DFT results

compound  case  functional  remark  Hill bulk modulus [GPa]  Hill shear modulus [GPa]
o-ZrO₂:Si (Pca2₁, 6.25% of cations) with the dopants filling successive neighbouring cation planes stacked along [010]  variable-cell relaxation to zero stress, Zr₃₀Si₂O₆₄ supercell  LDA  not checked against measurements  208  92
polar orthorhombic (Pca21) ZrO2 with Al on 6.25% of the cation sites, Ce on 3.12% of the cation sites and compensating vacancies on 1.56% of the O sites  stress-free, one quasi-random Zr29Al2CeO63 cell  LDA  not checked against measurements  212  93